Sc5Li4Po6Te4 (space group P-3m1) by r2SCAN+rVV10 => atomic volume 27.7 Å³/atom
ScGeO2N (space group C2/m) by HSE06 => atomic volume 11.6 Å³/atom